DFT results

## orthorhombic MoFe2B4 in #71, -1% uniaxial strain along [010]
DFT (LDA) results
density of states within about 0.2 eV of the Fermi level: 0.604 states/eV per atom
spin polarisation near the Fermi level: -58.31 %
largest spin moment on one atom: 0.659 μB

## γ-Ni
TPSS results
density of states within about 0.2 eV of the Fermi level: 1.556 states/eV per atom
mean Fermi velocity: 2.951 10⁵ m/s
spin polarisation near the Fermi level: -79.26 %
largest spin moment on one atom: 0.651 μB
measured: ordered moment = 0.6 μB (fcc, for Ni, 0 K, neutron diffraction)

## orthorhombic Ni5CuBi2 in #38
revPBE results
density of states within about 0.2 eV of the Fermi level: 1.134 states/eV per atom

## cubic Ir3Al in #221
DFT (LDA) results
density of states within about 0.2 eV of the Fermi level: 1.038 states/eV per atom
mean Fermi velocity: 3.359 10⁵ m/s